We ran DFT-PBEsol on orthorhombic Zr8Se3S in Imm2, orthorhombic and found that its energy of mixing from Zr2S and Zr2Se in the P63/mmc structure is 6.528 meV/atom.